At the PBE0@PBE level, Na6Cl5Br (Cmmm) (-1.5% equibiaxial strain in (010), other strain components zero) shows a calculated band gap of 6.93 eV.
At the LDA level, Si2N2O (Cmc21) (+2% strain applied along the [100] axis) shows a softest optical mode frequency at q = 0 (negative if unstable) of 182.7 cm^-1.